Crystal & Space group & Case & Theory & Remark & Result \\
\hline
TiHfCN & R3m & neutral hafnium-on-titanium antisite defect, 28-atom cell & MS2 & - & density of states within about 0.4 eV of the Fermi level 0.272 states/eV per atom \\
Ti$_3$IrSi$_4$ & Pm & - & DFT-r2SCAN & doubtful: the average over energy may be far from the value at the Fermi level itself, and can even change the other way & density of states within about 0.4 eV of the Fermi level 0.506 states/eV per atom \\
MoVS$_2$Te$_2$ & P3m1 & neutral molybdenum-on-vanadium antisite defect, 24-atom cell & DFT (LDA) & doubtful & density of states within about 0.4 eV of the Fermi level 0.354 states/eV per atom; spin polarisation near the Fermi level -18.69 % \\
MgAg & R$\bar{3}$m & neutral oxygen at an interstitial site, 32-atom cell & DFT (LDA) & - & density of states within about 0.4 eV of the Fermi level 0.300 states/eV per atom \\
Pt$_2$Si$_3$ & P6$_3$/mmc & - & DFT-PBE & - & density of states within about 0.4 eV of the Fermi level 0.281 states/eV per atom \\
Hf$_2$CO & R$\bar{3}$m & - & revPBE & - & density of states within about 0.4 eV of the Fermi level 0.267 states/eV per atom \\
MnNi$_3$Al$_2$ & P4/mmm & - & DFT-PBEsol & - & density of states within about 0.4 eV of the Fermi level 0.568 states/eV per atom; spin polarisation near the Fermi level -19.27 %; largest spin moment on one atom 3.351 μB \\
Ni4Si3Ge & Pm & Zn substituting for Si (next to 2 Ge and 6 Ni), 8.33% Zn & LAK & - & density of states within about 0.4 eV of the Fermi level 0.257 states/eV per atom \\
Si$_4$C$_3$Ge & Cm & arsenic at the carbon position (site 2 of 3), 16.7% As & PW91 & - & density of states within about 0.4 eV of the Fermi level 0.117 states/eV per atom \\
CsCl-type YRh & - & - & DFT-PBEsol & - & density of states within about 0.4 eV of the Fermi level 0.443 states/eV per atom \\
C49-titanium disilicide & - & - & DFT-PBEsol & - & density of states within about 0.4 eV of the Fermi level 0.285 states/eV per atom \\
Fe$_2$CoPt$_2$Ni$_3$ & C2/m & - & vdW-DF-cx & - & density of states within about 0.4 eV of the Fermi level 0.913 states/eV per atom; spin polarisation near the Fermi level -55.27 %; largest spin moment on one atom 2.956 μB \\
LaB$_4$C$_2$ & Amm2 & sulfur at the carbon position, 1 in 8 & DFT-PBE & - & density of states within about 0.4 eV of the Fermi level 0.137 states/eV per atom \\
Sn$_2$S$_2$SeTe & P3m1 & bismuth at the tellurium position, under -0.75% of biaxial strain in the (0001) plane (on the ordered crystal's own axes), 1 in 4 & r2SCAN+rVV10 & - & density of states within about 0.4 eV of the Fermi level 0.241 states/eV per atom \\
HfTiN$_2$ & P4/mmm & - & DFT-PBE & - & density of states within about 0.4 eV of the Fermi level 0.405 states/eV per atom \\
Ti$_2$GeSi$_3$ & P2 & niobium at the titanium position (next to 2 Ge and 8 Si), 25% Nb & DFT-PBEsol & - & density of states within about 0.4 eV of the Fermi level 0.291 states/eV per atom \\
Ta2NbWAl12 & Pmmm & Ge substituting for Al (site 1 of 6), 1 in 24 & DFT-PBEsol & - & density of states within about 0.4 eV of the Fermi level 0.241 states/eV per atom \\
Si$_2$CGe & P3m1 & neutral hydrogen at an interstitial site, 32-atom cell & DFT-PBEsol & - & density of states within about 0.4 eV of the Fermi level 0.175 states/eV per atom \\
InSb & Pa-3 & - & DFT-r2SCAN & - & density of states within about 0.4 eV of the Fermi level 0.105 states/eV per atom \\
titanium aluminide (TiAl) & P$\bar{6}$m2 & neutral missing aluminum atom, 36-atom cell & WC & - & density of states within about 0.4 eV of the Fermi level 1.112 states/eV per atom \\
CuInF$_4$ & Cmmm & - & BLYP & doubtful & density of states within about 0.4 eV of the Fermi level 0.292 states/eV per atom; spin polarisation near the Fermi level -42.89 % \\
Hf$_3$CN$_2$ & P$\bar{3}$m1 & - & optB88-vdW & - & density of states within about 0.4 eV of the Fermi level 0.251 states/eV per atom \\
Ta$_3$V$_3$B$_4$ & P2/m & nitrogen at the boron position (site 1 of 2), 12.5% N & r2SCAN+D3(BJ)-ATM+SOC & - & density of states within about 0.4 eV of the Fermi level 0.303 states/eV per atom \\
PtTe & R-3m & neutral Te interstitial, under +1% of biaxial strain in the (0001) plane, 28-atom cell & DFT-PBEsol & - & density of states within about 0.4 eV of the Fermi level 0.449 states/eV per atom \\
Si$_3$GeSn$_2$ & P3m1 & neutral interstitial silicon, 24-atom cell & revTPSS & - & density of states within about 0.4 eV of the Fermi level 0.187 states/eV per atom \\
TiNiSi2 & Pmmm & under +1.5% of biaxial strain in the (010) plane ({110} on the underlying tetragonal axes) & TPSS & - & density of states within about 0.4 eV of the Fermi level 0.511 states/eV per atom \\
PtFeNi$_6$ & Fm$\bar{3}$m & - & DFT-PBE & - & density of states within about 0.4 eV of the Fermi level 1.135 states/eV per atom; spin polarisation near the Fermi level -57.18 %; largest spin moment on one atom 2.946 μB \\
MoRe$_3$S$_4$Te$_4$ & R3m & - & DFT-r2SCAN & - & density of states within about 0.4 eV of the Fermi level 0.251 states/eV per atom \\
rock-salt zirconium mononitride & Fm$\bar{3}$m & phosphorus at the nitrogen position, 25% P & DFT-r2SCAN & - & density of states within about 0.4 eV of the Fermi level 0.379 states/eV per atom \\
ZnPb & Pm$\bar{3}$m & silver at the zinc position, 1 in 16 & DFT-PBE & - & density of states within about 0.4 eV of the Fermi level 0.452 states/eV per atom \\
alpha-Sn & Fd-3m & neutral Sn vacancy, 32-atom cell & DFT-r2SCAN & - & density of states within about 0.4 eV of the Fermi level 0.300 states/eV per atom \\
W$_2$Mo$_2$GeSi$_7$ & Pm & neutral germanium-on-molybdenum antisite defect (site 2 of 2), 24-atom cell & BLYP & - & density of states within about 0.4 eV of the Fermi level 0.300 states/eV per atom \\